TiPtSi2 [Pm, no. 6], neutral silicon-on-platinum antisite (Si_Pt) (next to 6 Si and 4 Ti), 32-atom simulation cell by r2SCAN -> N(E) within ~0.4 eV of E_F 0.531 states/eV per atom
HfZrC2 [P4/mmm, no. 123] by PBEsol -> N(E) within ~0.4 eV of E_F 0.156 states/eV per atom, alloy formation enthalpy from the Fm-3m parent compounds ZrC and HfC 4.454 meV atom⁻¹
Ni2CuInSb [P3m1, no. 156], neutral indium-on-antimony antisite (In_Sb), 30-atom simulation cell by PBEsol -> N(E) within ~0.4 eV of E_F 0.425 states/eV per atom
CaBe2Ge2 [P4/nmm, no. 129], neutral vacancy on the germanium sublattice (V_Ge) (5-fold site), 30-atom simulation cell by PBE+D3 -> N(E) within ~0.4 eV of E_F 0.166 states/eV per atom
HfZr5N6 [P2/m] by r2SCAN -> N(E) within ~0.4 eV of E_F 0.311 states/eV per atom
YB2C2 [P4/mbm, no. 127], neutral vacancy on the carbon sublattice (V_C), 40-atom simulation cell by PBEsol -> N(E) within ~0.4 eV of E_F 0.176 states/eV per atom
FeCo2Pt [Pmmm], neutral Fe-on-Pt antisite, 32-atom cell by PBEsol -> N(E) within ~0.4 eV of E_F 1.133 states/eV per atom, spin polarisation of the electronic states near the Fermi level -46.43 %, net spin magnetic moment per cell 53.01 μB, highest spin magnetic moment among all atomic sites 2.735 μB
orthorhombic CuSe2, neutral vacancy on the copper sublattice (V_Cu), 24-atom simulation cell by PBEsol -> N(E) within ~0.4 eV of E_F 0.487 states/eV per atom
PtPdGeSi [Pm, no. 6], neutral vacancy on the germanium sublattice (V_Ge) (next to 4 Pd, 2 Pt and 2 Si), 32-atom simulation cell by r2SCAN -> N(E) within ~0.4 eV of E_F 0.229 states/eV per atom
TiMoC2 [R-3m, no. 166], neutral molybdenum-on-titanium antisite (Mo_Ti), 28-atom simulation cell by PBE -> N(E) within ~0.4 eV of E_F 0.379 states/eV per atom
LaPt4In [F-43m, no. 216], neutral vacancy on the platinum sublattice (V_Pt), 24-atom simulation cell by PBE -> N(E) within ~0.4 eV of E_F 0.444 states/eV per atom
RuNiGe4 [R-3m, no. 166], neutral ruthenium-on-nickel antisite (Ru_Ni), 24-atom simulation cell by PBE -> N(E) within ~0.4 eV of E_F 0.517 states/eV per atom